Calculated properties

With hybrid DFT (HSE06), we obtain for C8H10 (No. 14) a calculated band gap of 5.24 eV.

Calculations on Mo3CoPtN (No. 198) with DFT (r2SCAN) yield a states at Fermi level with spin-orbit coupling of 0.73 per eV per atom.

Calculations on C13H9ClN2O4 (No. 2) with r2SCAN+rVV10 yield a field gradient Vzz (Cl) of 35.2 ×10²¹ V/m², a field gradient's asymmetry (Cl) of 0.09, a quadrupole coupling size (Cl) of 69.5 MHz and a highest NQR line (Cl) of 34.8 MHz.

Calculations on Ta2CSb2 (No. 166) with hybrid DFT (HSE06) yield a calculated band gap with spin-orbit coupling of 0.00 eV.